At the r2SCAN level, a Ga atom (bonded to 4 O; 3.95 Å from the defect) at an O vacancy holding one H (charge +1; as H on metal; the missing O was bonded to 2 Ga and 2 Zn; nearest metals Ga at 1.8 Å, Zn at 2.0 Å, Ga at 2.5 Å, Zn at 2.7 Å and Zn at 2.9 Å) in amorphous Ga-Zn oxide (Ga:Zn = 1:1) (remark: not checked against measurements; a learned potential made the glass; without the cell's charged background, about 0.2 eV higher per unit of positive charge; with the core hole its sign may differ) shows a Ga 1s binding energy shift in the initial-state approximation, relative to the Ga mean in the pristine film of -0.10 eV and an initial-state gallium 1s core-electron binding energy minus that of the same atom without the defect of 0.00 eV. According to r2SCAN, a Zn atom (bonded to 4 O; 3.72 Å from the defect) at interstitial H (charge +1; as a hydroxyl; nearest metals Zn at 2.3 Å, Ga at 2.4 Å, Zn at 2.8 Å, In at 3.0 Å and Ga at 3.1 Å) in amorphous InGaZnO4 (remark: not checked against measurements; a learned potential made the glass; the structure isn't a minimum in HSE06; includes a lasting rearrangement of the glass; without the cell's charged background, about 0.2 eV higher per unit of positive charge; with the core hole its sign may differ) has a Zn 1s binding energy shift in the initial-state approximation, relative to the Zn mean in the pristine film of 0.11 eV and an initial-state zinc 1s core-electron binding energy minus that of the same atom without the defect of 0.08 eV. According to rev-vdW-DF2//r2SCAN+rVV10, the reaction SnCl4(g) → SnCl3* + Cl* (dissociative adsorption) at two top atoms that surface each other across a trough (bare Si and bare Si) on otherwise hydrogen-terminated Si(110) surface (slab model with a 1.25 nm² lateral cell) (remark: not checked against measurements) has an E(product) − E(separated reactants) of -3.15 eV. At the PBE0-D3(BJ)//ωB97X-D3(BJ) level, electron-impact ion-pair formation from gas-phase TeHI giving TeH⁺ and I⁻ (remark: not checked against measurements) shows an E_th (thermochemical, 0 K) of 7.74 eV. At the detailed balance with unit sticking on RPBE//rev-vdW-DF2 level, HF* on Rh(211) (remark: the same calculation in rev-vdW-DF2 missed its lab check on binding energies) shows a log10(k_d/s⁻¹) for desorption at 200 °C of 13.4, a log10(k_d/s⁻¹) for desorption at 300 °C of 13.5 and a log10(k_d/s⁻¹) for desorption at 400 °C of 13.5. At the r2SCAN+rVV10 level, the etch step SF6(g) → 2 F (each on 2 Cu) + SF4 (on 1 Cu), where the SF4 is held only through its F, with no bond from its S to the surface (SF6 breaking its S-F bond) on bare Cu(110) surface (periodic surface cell, 1.08 nm² in area) (remark: not checked against measurements) shows a ΔE_ads before reaction (negative if bound) of -0.28 eV and an energy of the product relative to the separated reactants of -3.18 eV. According to harmonic transition-state theory on rev-vdW-DF2, the reaction Ru(acac)2(CO)* → Ru(acac)(CO)* + acac* on Al-terminated RuAl(100) (acac: acetylacetonate) (remark: this method missed its lab check on barriers; no saddle was found on the path) has a log10 k_fwd (s⁻¹) at 200 °C of 8.9, a log10 k_fwd (s⁻¹) at 300 °C of 9.6, a log10 k_fwd (s⁻¹) at 400 °C of 10.1 and a log10 of the reverse rate constant in s⁻¹ at 300 °C, per site at unit coverages of 7.8. At the r2SCAN level, Sr on C's site in 4H-SiC (P63mc) (on the 2a site with 4 Si neighbours at a mean 1.89 Å) (remark: this charge state isn't settled) shows a nearest-neighbor Sr-Si distance (charge state +2) of 2.54 Å and a Δr(Sr) from the lattice site, q = +2 of 0.92 Å. At the PBEsol level, monoclinic ZrO2, space group P21/c, doped with neodymium (12.5% of cation sites) and containing 3.12% compensating oxygen vacancies (no applied stress, one SQS realization with cell contents Zr28Nd4O62) shows a ⟨ε^S⟩, static relative permittivity of 21.0, a lowest eigenvalue of the clamped static dielectric tensor of 17.9, an intermediate principal static dielectric constant at constant strain of 21.6 and a maximum principal value of the clamped static dielectric tensor (constant strain) of 23.4. According to HSE06 on r2SCAN geometries, 4H-SiC:As (P63mc, [As] = 3.0×10²¹ cm⁻³, 6.25% of C sites) (periodic supercell, dopant charge state q = 0, h site next to 4 Si, undoped r2SCAN cell parameters, site point group 3m, SOC not included) (remark: not checked against measurements; another form is close in energy, and other methods may prefer it; its carriers are neither clearly free nor bound; the conduction band edge is ill-defined) has a doping-induced energy shift of the bottom level of the split CB edge manifold of -1.715 eV, a spectral weight of the lowest level formed by splitting of the conduction band edge E_c of 14 %, a doping-induced energy shift of the second level from the bottom of the split CB edge manifold of -0.225 eV, a spectral weight (split conduction band edge, 2nd-lowest level) of 15 %, a shift ΔE of the third-lowest CBM-derived level upon doping of 0.010 eV and a spectral weight of the third-lowest level into which the conduction band edge splits of 44 %. According to r2SCAN, wz-AlN:Be,Ge with 8.33% Be and 8.33% Ge as percentages of all cation sites (no applied stress, one SQS realization with cell contents Al40Be4Ge4N48) has a basal-plane static dielectric constant at fixed strain of 8.27 and a static dielectric constant along c at fixed strain of 9.78. According to RPBE, Rh_Co in fcc cobalt (remark: this method missed its lab check) has a V_rel of 4.2 Å³, a rate of change of formation energy with (111) in-plane biaxial tensile strain of -72 meV/% and a ∂E_form/∂ε for [100] uniaxial loading with free lateral relaxation, tensile strain positive of -13 meV/%.